## polar o-phase (Pca21) Hf<sub>0.5</sub>Zr<sub>0.5</sub>O<sub>2</sub> (010) film with 4 layers of metal ions and vacuum on both sides, polar axis c, Hf and Zr in alternate planes, with 2 × (O replaced by 2 F) on each face per 27 Å² cell
r²SCAN+rVV10 results
remark: not checked against measurements; the bare film is only metastable; it may have no barrier to the lower form; only metastable
substitution energy per O replaced with 2 F, relative to the clean slab, with HF as reactant and H<sub>2</sub>O as by-product (negative if exothermic): -2.608 eV
ΔIP vs. bare film (bulk VBM reference, mean of both surfaces): 1.14 eV

## cubic Sc2O3 in Ia-3, K migration by the interstitial mechanism, path: the lowest for long-range travel, charge +1
PBEsol results
remark: a rival form or path lies close; not checked against measurements
pressure derivative of the migration barrier, dE_m/dP: 5.4 Å^3
lowest slope of migration energy vs. tensile biaxial strain in the (001) plane among hop orientations: -167 meV/%
dE_m/dε for in-plane biaxial strain, (001) plane (ε > 0 in tension, max. over orientations): 15 meV/%
minimum strain derivative of the migration barrier over orientations, uniaxial stress along [110] (tensile strain positive): -89 meV/%
highest change in migration barrier per unit tensile strain over all orientations, uniaxial stress along [110]: 34 meV/%

## reaction Zr(CH<sub>3</sub>)Cl<sub>3</sub>* + H* → ZrCl<sub>3</sub>* + CH<sub>4</sub>* on Al-terminated D023-ZrAl<sub>3</sub>(110)
optB88-vdW//rev-vdW-DF2 results
remark: this method puts whole depositions too far uphill
ΔE<sub>rxn</sub> (species adsorbed separately): 0.35 eV

## gaseous V(NtBu)Br3⁺, doublet, cation of: tribromo(tert-butylimido)vanadium
ωB97X-D3(BJ) results
charge on the V atom from Hirshfeld population analysis (HPA): 0.34 e
net charge on the tert-butylimido ligand from Hirshfeld population analysis: 0.36 e
least positive Hirshfeld partial charge among the bromine atoms: 0.07 e
most positive stockholder (Hirshfeld) charge of any Br atom: 0.17 e
Hirshfeld spin density on V: -0.10
spin population on the N-t-Bu fragment from Hirshfeld analysis: 0.73